First-principles data

Formula	Space group	System	Method	Calculated VBM–CBM gap [eV]
tetragonal Cs₃TaO₈	I4̄2m	+3% biaxial strain in the (110) plane	r2SCAN	3.64
cubic Ba₂BiTaS₆	Fm3̄m	-	r2SCAN	1.32
trigonal Lu₂YSc₃O₉	P3m1	-3% biaxial strain in the (0001) plane	HSE06	5.31
orthorhombic ordered InTe₀.₅S₀.₅	Fmmm	-	r2SCAN	0.21